Zn-decorated Σ27 (115)[1-10] STGB in face-centered cubic Cu, substitutional (Cu replaced), solute loading 1.0 atoms per nm² | LAK + Landauer transport (remark: the same calculation in r2SCAN missed its lab check on pure metals' clean boundaries; may depend on the cell's size; may not be converged; the boundary changed form in its last relaxation) | Δγ_GB (specific resistance change from the clean GB): 0 fΩ m² | area-specific resistance: 0.124 fΩ m² | average electron reflection coefficient: 12.3 % | areal Landauer conductance: 0.9885 ×10¹⁵ S/m²
O segregated at the fcc Al Σ5 (310)[001] symmetric tilt GB, interstitial solute, 3.96×10¹⁴ atoms/cm² | PBEsol + Landauer transport (remark: the same calculation in r2SCAN missed its lab check on pure metals' clean boundaries; may not be converged) | Δγ_GB (specific resistance change from the clean GB): 0.313 fΩ m² | area-specific resistance: 0.630 fΩ m² | average electron reflection coefficient: 48.9 % | areal Landauer conductance: 0.7752 ×10¹⁵ S/m²
F at the Σ3 (112)[1-10] symmetric tilt grain boundary in fcc Ir, substituting for Ir, 5.52 solute atoms per nm² | LAK + Landauer transport (remark: the same calculation in r2SCAN missed its lab check on pure metals' clean boundaries; may not be converged) | Δγ_GB (specific resistance change from the clean GB): 0.241 fΩ m² | area-specific resistance: 0.845 fΩ m² | average electron reflection coefficient: 62.4 % | areal Landauer conductance: 0.7394 ×10¹⁵ S/m²
Mg impurity in a Σ13 [-111](431) symmetric tilt boundary of BCC Mo, substitutional (Mo replaced), solute loading 3.95 atoms per nm² | LAK + Landauer transport (remark: the same calculation in r2SCAN missed its lab check on pure metals' clean boundaries; may not be converged) | Δγ_GB (specific resistance change from the clean GB): 0.184 fΩ m² | area-specific resistance: 1.05 fΩ m² | average electron reflection coefficient: 54.4 % | areal Landauer conductance: 0.5192 ×10¹⁵ S/m²
Ru at the Σ3 (112)[1-10] symmetric tilt grain boundary (coherent twin) in bcc W, substitutional (W replaced), solute loading 8.13 atoms per nm² | PBEsol + Landauer transport (remark: the same calculation in r2SCAN missed its lab check on pure metals' clean boundaries; the solute changed the boundary's structure; the functionals differ widely on the added resistance; may not be converged) | Δγ_GB (specific resistance change from the clean GB): 0.17 fΩ m² | area-specific resistance: 1.13 fΩ m² | average electron reflection coefficient: 51.1 % | areal Landauer conductance: 0.4508 ×10¹⁵ S/m²
Sn at the (21-31) twin boundary in hcp Ru, substituting for Ru, 3.21 solute atoms per nm² | LAK + Landauer transport (remark: the same calculation in r2SCAN missed its lab check on pure metals' clean boundaries; may not be converged) | Δγ_GB (specific resistance change from the clean GB): 0.144 fΩ m² | area-specific resistance: 0.922 fΩ m² | average electron reflection coefficient: 58.3 % | areal Landauer conductance: 0.6324 ×10¹⁵ S/m²
fcc Rh Σ9 (221)[1-10] symmetrical tilt grain boundary containing Ta, substitutional (Rh replaced), solute loading 1.15 atoms per nm² | PBEsol + Landauer transport (remark: the same calculation in r2SCAN missed its lab check on pure metals' clean boundaries; may not be converged) | Δγ_GB (specific resistance change from the clean GB): 0.051 fΩ m² | area-specific resistance: 0.458 fΩ m² | average electron reflection coefficient: 50.7 % | areal Landauer conductance: 1.107 ×10¹⁵ S/m²
interstitial F at the Σ9 (221)[1-10] symmetric tilt grain boundary in fluorite CoSi2, areal solute density 0.79 atoms/nm² | LAK + Landauer transport (remark: the same calculation in r2SCAN missed its lab check on pure metals' clean boundaries; the solute changed the boundary's structure; may not be converged) | Δγ_GB (specific resistance change from the clean GB): 0.67 fΩ m²
NiAl (CsCl structure) Σ3 (111)[1-10] STGB containing Zn substituted for Al, areal solute density 3.52 atoms/nm² | LAK + Landauer transport (remark: the same calculation in r2SCAN missed its lab check on pure metals' clean boundaries; the solute hardly binds there; the solute's site lies off the boundary plane; may not be converged) | Δγ_GB (specific resistance change from the clean GB): 0.087 fΩ m² | area-specific resistance: 0.805 fΩ m² | average electron reflection coefficient: 46.5 % | areal Landauer conductance: 0.5776 ×10¹⁵ S/m²
C replacing Si at a (111) twin boundary in NiSi (MnP-type), areal solute density 2.63 atoms/nm² | r2SCAN + Landauer transport (remark: this method missed its lab check on pure metals' clean boundaries; the functionals differ widely on the added resistance; may not be converged) | Δγ_GB (specific resistance change from the clean GB): 0.12 fΩ m² | area-specific resistance: 1.67 fΩ m² | average electron reflection coefficient: 50.5 % | areal Landauer conductance: 0.3027 ×10¹⁵ S/m²
Ru_Cu at the (211) twin boundary in θ-CuAl2, areal solute density 1.36 atoms/nm² | PBEsol + Landauer transport (remark: the same calculation in r2SCAN missed its lab check on pure metals' clean boundaries; may include another fault beside the boundary; may not be converged) | Δγ_GB (specific resistance change from the clean GB): 0.096 fΩ m² | area-specific resistance: 0.963 fΩ m² | average electron reflection coefficient: 48.7 % | areal Landauer conductance: 0.5061 ×10¹⁵ S/m²
Ru substituting for Al at the Σ5 (310)[001] symmetric tilt grain boundary in L12 Al3Sc, 0.95 solute atoms per nm² | r2SCAN + Landauer transport (remark: this method missed its lab check on pure metals' clean boundaries; may not be converged) | Δγ_GB (specific resistance change from the clean GB): 0.040 fΩ m² | area-specific resistance: 1.83 fΩ m² | average electron reflection coefficient: 51.4 % | areal Landauer conductance: 0.2813 ×10¹⁵ S/m²